DFT results

According to DFT (r2SCAN), Re substituting for Mo at the Σ5 (310)[001] symmetric tilt grain boundary in bcc Mo (GB area per Re atom 0.31 nm², pulled perpendicular to the GB at 0 K with Poisson contraction suppressed, GBs spaced 13 Å apart in a 52-site bicrystal of minimum transverse size 5.2 Å, strain referred to the length L_0 of the pure bicrystal) has a distance between the Mo-Mo neighbours that the load stretches most (at 0% strain) of 2.65 Å and a maximum void radius (center to nearest nucleus) at 0% strain of 2.2 angstrom.
At the RPBE level, NH3 on the 0.5 ML threefold-O (2×1) precovered W(110) surface (non-dissociative adsorption, θ = 0.88 nm⁻²) (remark: not checked against measurements) shows an adsorbate binding energy E_b (more negative = stronger binding) of -0.57 eV.
At the r2SCAN+rVV10 level, the reaction O-H* + SiMe3(NMe2) → O-SiMe3* + HNMe2 (SiMe3(NMe2) = (dimethylamino)trimethylsilane) on hydroxylated rutile SnO2(110), with 4.7 terminal OH and 4.7 bridging OH per nm² (1.29 nm² periodic slab model) (remark: sensitive to the slab's thickness) shows a H–N separation at the saddle point for the bond that forms of 1.02 angstrom, a Si–O separation at the saddle point for the bond that forms of 1.82 angstrom, an O–H separation at the saddle point for the bond that breaks of 1.86 angstrom, a Si–N separation at the saddle point for the bond that breaks of 2.40 angstrom, a lower bound on the saddle-point imaginary frequency of 113 cm^-1 and a zero-point vibrational energy (ZPVE) correction to the transition-state energy vs separated reactants of 0.14 eV.
At the PBEsol ΔSCF on r2SCAN+rVV10 geometries level, a surface Zn atom (bonded to 3 O, and to O of the adsorbate; 1.0 Å below the adsorbate-free surface's top heavy atom) beside reacted CO2 (turned into CHO3 (with OH from the slab, on In and Zn)) on amorphous InGaZnO4 surface with OH at an areal density of 6.9 nm⁻² (surface concentration Γ = 0.86 nm⁻²) (remark: its lab check passed, but had no case like this; one small patch, and a learned potential made the glass; the surface is metastable, as it has a lower form; its calibration, in a metal, may not carry over; other products may be lower) shows a BE(Zn 2p3/2) relative to E_vac of the surface prior to adsorption (single-line experimental calibration) of 1026.61 eV.
At the HSE06 on r2SCAN geometries level, an O atom (bonded to 3 In and 1 Zn; 3.89 Å from the defect) at interstitial H (charge -1; as a hydroxyl; nearest metals In at 2.6 Å, In at 2.7 Å, In at 2.8 Å, In at 2.9 Å and In at 2.9 Å) in amorphous In-Zn oxide (In:Zn = 5:1) (remark: such values missed their lab check; a learned potential made the glass; it may ionize in a larger cell; metals trap two of the electrons, and in HSE06 such forms are almost never as stable as charge +1; includes a lasting rearrangement of the glass) shows a NQCC C_Q for ¹⁷O of -3.23 MHz.
At the r2SCAN-D4//ωB97X-D3(BJ) level, gaseous GaMe2(SMe) (name: (methanethiolato)dimethylgallium) (remark: not checked against measurements) shows an ionisation energy (vertical) of 8.72 eV, an adiabatic ionization potential of 8.26 eV, an EA_adiab of 0.23 eV and a vertical photodetachment energy of the anion of 1.13 eV.
At the r2SCAN+rVV10 in VASP level, AlCl3 adsorbate on the clean (0001) surface of rhenium (non-dissociative adsorption, θ = 0.95 nm⁻²) (remark: this method missed its lab check) shows an E(adsorbate/surface) − E(surface) − ½E(Al2Cl6) of -1.90 eV.
At the r2SCAN-D4/SMD//B3LYP-D4 level, the aqueous reaction of HCl with Si(NH2)2(OH)–NHSiH3 (a molecular model of silicon nitride) to cleave the Si–N linkage (associative alternative to the most favorable pathway found, 1 M etchant as a preformed complex, 3 added explicit waters) (remark: this method missed its lab check; ωB97M-V's Si-N barriers are far below those from measured etch rates) shows an activation free energy at 25 °C (largest rise from the reactants or any earlier minimum) of 102.7 kJ mol⁻¹.
At the r2SCAN-D4/SMD//B3LYP-D4 level, the aqueous cleavage of the As-O bond of As(OH)2-OAs(OH)2 (a cluster model of the native oxide of a III-V compound of As) by OH⁻ (3 further explicit waters, etchant at 1 mol/L, a second alternative to the lowest path found, dissociative path) (remark: this method missed its lab check; rough, as a constrained structure stands in for a saddle) shows an activation free energy at 25 °C (largest rise from the reactants or any earlier minimum) of 54.3 kJ mol⁻¹.
According to HISS, a Ge dangling bond back-bonded to three Ge atoms near the Al2O3/Ge(001) interface (0.3 Å into the Ge from interface 1, the upper (001) face of Ge against Al2O3, Fermi level at the VBM of Ge, against H2 molecules) (remark: one site in one model; includes a wider rearrangement of the stack; not checked against measurements) has a defect formation energy with the hydrogen-passivated site as the starting structure, charge +1 of -1.19 eV.
According to rev-vdW-DF2, one Zn atom filling a single Rh vacancy 0.2 Å beneath the Al/Rh-terminated (110) facet of RhAl (remark: this method missed its lab check on pure metals) has an E_f(Zn_Rh) with respect to solid Zn and Rh of 1.02 eV and an energy of segregation from the corresponding site 4.3 Å deep to this site (negative if favorable) of -1.55 eV.
According to CCSD(T)//ωB97X-D3(BJ), gaseous RhBr(CO)2 (name: bromodicarbonylrhodium) (remark: not checked against measurements) has an ionisation energy (vertical) of 9.49 eV, an adiabatic ionization potential of 9.22 eV, a vertical electron affinity of 1.85 eV, an EA_adiab of 2.37 eV and a vertical photodetachment energy of the anion of 2.83 eV.
At the r2SCAN + a Boltzmann size-effect model level, Co2HfSi2 in I4/mmm, tetragonal ((111)-oriented single crystal, current direction [1-10], completely diffuse boundary scattering at the surfaces) (remark: not checked against measurements; its bulk resistivity comes from a calculation that missed its lab check) shows a film resistivity ρ at t = 5 nm, T = 295 K of 30.9 uOhm cm, a film resistivity ρ at t = 10 nm, T = 295 K of 24.6 uOhm cm and a film resistivity ρ at t = 20 nm, T = 295 K of 21.1 uOhm cm.
According to PBEsol ΔSCF on r2SCAN+rVV10 geometries, a surface Si atom (bonded to H and 2 Ge, and to F of the adsorbate; 0.1 Å above the adsorbate-free surface's top heavy atom) beside reacted XeF2 (split into Xe (with no bond to the surface), F (on Si) and F (on Ge)) on Si0.5Ge0.5(100)-(2×1), with one H on each dimer atom (coverage 0.82 per nm²) (remark: its lab check passed, but had no case like this; one random arrangement of the alloy; other products may be lower) has a BE(Si 2p3/2) relative to E_vac of the surface prior to adsorption (single-line experimental calibration) of 105.29 eV and a Si 2p3/2 chemical shift referenced to the substrate's own Si 2p3/2 line of 1.21 eV.
At the HSE06 on r2SCAN geometries level, an In atom (bonded to 5 O at 2.08 to 2.22 Å) in non-crystalline In2O3 (quenched structure 1, no defects) (remark: such values missed their lab check, which had only other elements; a learned potential made the glass) shows a ¹¹⁵In nuclear quadrupole coupling constant (C_Q) of 254 MHz.
According to rev-vdW-DF2, the conversion of adsorbed Ti(NH)F3 to adsorbed Ti(HF)NF2 on the N/Ti-terminated TiN(100) surface has a nitrogen-hydrogen distance in the activated complex (bond being broken) of 2.98 angstrom, a TS F···H distance (bond formation) of 0.94 angstrom, an imaginary frequency of the transition state (magnitude, rigid slab) of 189 cm^-1, a Bader charge on the adsorbate in the transition state (net) of -0.79 e and a ΔZPE‡ (forward) of -0.02 eV.
At the PW6B95-D3(BJ)//ωB97X-D3(BJ) level, the precursor complex for the gas-phase reaction between MoOF4 and Si(NH2)(OSiH3)3 giving Mo(NHSi(OSiH3)3)(OH)F4 (singlet; second reactant: a molecular model of an amino group on oxide; surface modeled: silicon oxynitride) (remark: not checked against measurements) shows a ΔH(298 K) relative to separated reactants of -60.6 kJ mol⁻¹.
According to hybrid DFT (HSE06), the [001]-axis Σ17 (410) STGB in Ge (A4, diamond structure) (remark: not checked against measurements) has a grain boundary energy of 0.554 J m-2.
At the r2SCAN+rVV10 level, the reaction O-H* + SiMe3(NMe2) → O-SiMe3* + HNMe2 (first ligand exchange) on hydroxylated monoclinic HfO2(-111), with 2.3 terminal OH and 2.3 bridging OH per nm² (1.31 nm² cell) shows a change in zero-point energy on adsorption, before reaction of 0.00 eV.
At the HSE06 on r2SCAN geometries level, an O atom (bonded to 1 In and 2 Ga; 2.71 Å from the defect) at an O vacancy holding one H (charge +1; as H on metal; the missing O was bonded to 4 Ga; nearest metals Ga at 1.8 Å, Ga at 2.0 Å, Ga at 2.2 Å, Ga at 2.2 Å and Ga at 3.3 Å) in amorphous In-Ga oxide (In:Ga = 1:2) (remark: such values missed their lab check; a learned potential made the glass) shows a NQCC C_Q for ¹⁷O of 5.07 MHz.
At the r2SCAN on HSE06 geometries level, O on N's site next to a vacancy of Ga in wurtzite GaN in P63mc (charge +1, spin 3/2, about Cs symmetry, nucleus: Ga with 4 N at 1.93 to 1.94 Å, 1.93 Å from the atom with the most spin, mean of 2 alike, the higher in isotropic coupling's size of 2 such) (remark: a state with opposed spins is lower; the ground state is unsure) shows a ⁶⁹Ga nuclear quadrupole coupling eQV_zz/h of 10.6 MHz and a spin density integrated over the atom's Voronoi cell of -0.006 electrons.
According to HSE06//r2SCAN+rVV10, the removal of one surface atom as AlBr3(g) on AlN(0001) having three Al–NH2 and one Al–NH3 per four top-layer Al atoms, with 9.0 Al–NH2 per nm² then converted to Al–Br (in-plane supercell area: 1.00 nm2) (remark: not checked against measurements; a rebuilt layer, which a real surface needn't reach; an upper bound; the polar slab has an unscreened field) has a ΔE_rem (minimum over sites found, any ligands supplied by the surface) of 0.31 eV.
At the r2SCAN-D4//ωB97X-D3(BJ) level, the gas-phase electron-impact dissociative ionization InHFCl + e⁻ → Cl⁺ + InHF + 2e⁻ (remark: not checked against measurements) shows a thermochemical reaction threshold ΔE(0 K) of 16.87 eV.
According to ωB97M-V/SMD//B3LYP-D4, the aqueous cleavage of the Si-Si bond of Si(OH)-Si at a corner of a ten-atom cage cut from silicon and capped with H, as on a (111) face (a cluster model of silicon) by HF (microsolvated by 3 extra waters, 1 mol/L etchant, associative route) (remark: this method missed its lab check; no saddle was found, so a constrained structure stands in for it) has a ΔG_TS2 (Si-Si breaking, T = 25 °C, relative to the free reactants) of 86.8 kJ mol⁻¹.